DFT results

Q: What does r2SCAN+rVV10 give for K2ReI6 (P2_1/c, No. 14)?
A: The shear modulus of elasticity is 6 GPa and the modulus of elasticity is 15 GPa.